First-principles data

With r2SCAN+rVV10, we obtain for a short-circuited TiN(111)/Hf₀.₅Zr₀.₅O₂(001)/TiN(111) capacitor with a polar Pca2_1 film and Ti-terminated electrodes (8 cation planes thick, ordered alloy, rock-salt TiN strained to fit the film, abrupt single-domain model, polarization counted from cubic fluorite, with 1/2 F added for each outermost cation at its top interface, polarized toward the top interface, planes counted from the interface that the polarization points away from) (remark: not checked against measurements) an average Bader charge of the cations in cation plane 7 of 2.62 e and an average Bader charge of the cations in cation plane 8 of 2.06 e.